Calculated properties

Ge/SiGe (Ge content 62.5%) on Si$_{0.9375}$Ge$_{0.0625}$(001)
functional: HSE06+SOC
conduction band lineup (second layer measured from the first layer): -0.168 eV
valence band lineup (first layer measured from the second layer): 0.404 eV
theoretical band gap E$_g$ of the first layer: 0.486 eV
theoretical band gap E$_g$ of the second layer: 0.722 eV

InGaSb (In content 18.75%)/Al$_{0.5625}$Ga$_{0.4375}$As$_{0.375}$Sb$_{0.625}$ on GaSb(001)
functional: HSE06+SOC
conduction band lineup (second layer measured from the first layer): 0.271 eV
valence band lineup (first layer measured from the second layer): 0.411 eV
theoretical band gap E$_g$ of the first layer: 0.425 eV
theoretical band gap E$_g$ of the second layer: 1.11 eV